Q: What does phonons at Γ and the response to a field (r2SCAN) give for monoclinic SnGeTe2 (Cm, #8) (temperature: 900, bands: hse06, carriers: electrons, doping: 19)?
A: The AMSET input static dielectric constant ε0 is 79.6 and the effective polar optical phonon energy ħω_po is 17 meV.

Q: What does DFT-r2SCAN give for Tl2AgGa3Al4S12 (P1)?
A: The atomic volume is 23.7 Å3/atom.

Task: estimate the r2SCAN+rVV10 result for Cs2Pt (Pn-3m).
Answer: D_calc 4.12 g cm⁻³, energy relative to competing phases 380 meV atom⁻¹ and cohesive energy per atom 2.30 eV per atom

Task: estimate the DFT-r2SCAN result for YNbB4 (P6/mmm).
Answer: atomic volume 10.4 Å3/atom